N dangling bond (backed by two Si) with added F near the interface of nitrided SiO2 on Si0.75Ge0.25(110) strained to Si, 0.2 Å from interface 2 on the Si0.75Ge0.25 side by HSE (remark: one site in one model) => total spin magnetisation in charge state 0 0.00 μB, minimum bond length at the F atom (F–N bond), charge state 0 1.445 Å, intrinsic atomic orbital (IAO) partial charge of F in charge state 0 -0.24 e
single Pt atom adsorbed on Mo(100) by GGA-PBEsol (remark: the same calculation in r2SCAN+rVV10 missed its lab check on metal adatoms) => atomic adsorption energy with respect to the isolated atom (negative means binding) -7.340 eV